DFT results

When a Re-for-In substitution in InP (charge 0, atom: In with 4 P at 2.56 to 2.61 Å, 4.1 Å from the defect) is calculated with HSE06 ΔSCF on r2SCAN geometries (remark: such values missed their lab check, which had only other elements; one k-point can split like atoms by about 0.3 eV), the In 3d core-level binding energy shift from the defect-free crystal is -0.11 eV.

We ran LAK ΔSCF on r2SCAN geometries on an In atom (with a share of the trapped electrons; neighbours O at 2.19, 2.24, 2.40 and 2.50 Å; nearest metal Zn at 2.62 Å; 1.8 Å from the defect) at an O vacancy with one H 2.8 Å away (charge -1; as H on metal; the missing O was bonded to 2 In and 1 Zn; the metals nearest to the vacant site are In at 1.8 Å, Zn at 1.9 Å, In at 2.5 Å, Zn at 2.7 Å and In at 3.6 Å) in amorphous indium-zinc oxide (5:1 In:Zn) (remark: not checked against measurements; a learned potential made the glass; it may ionize in a larger cell; metals trap two of the electrons, and in HSE06 such forms are almost never as stable as charge +1; without the cell's charged background, about 0.2 eV higher per unit of positive charge) and found that its indium 3d core-level binding energy minus its mean value in the film without defects is -0.58 eV.